First-principles data

| formula | system | method | remark | result |
|---|---|---|---|---|
| vacancy on the Si site near the interface of SiO2 and relaxed Si0.75Ge0.25 (001) | z = 7.9 Å into Si0.75Ge0.25, with z = 0 at interface 1, site surrounded by 1 Ge and 3 Si nearest neighbours | hybrid DFT (HSE06) | one site in one model; one charge is only metastable; this method missed its lab check | ε_vert(+2→+1) − E_VBM(Si0.75Ge0.25) -0.15 eV; structural relaxation energy after vertical charging, q = +2 to q = +1 0.15 eV; ε_vert(+1→+2) − E_VBM(Si0.75Ge0.25) -0.48 eV; structural relaxation energy after vertical charging, q = +1 to q = +2 0.18 eV; ΔQ (+2/+1) 3.7 amu^½ Å |
| Au on Si's site near the interface of pseudomorphic Si0.75Ge0.25 on Si(001) | depth 2.1 Å in Si0.75Ge0.25 from interface 1, 4 Si nearest neighbours | hybrid DFT (HSE06) | one site in one model | ε_vert(+1→0) − E_VBM(Si0.75Ge0.25) 0.20 eV; structural relaxation energy after vertical charging, q = +1 to q = 0 0.11 eV; ΔQ (+1/0) 1.7 amu^½ Å |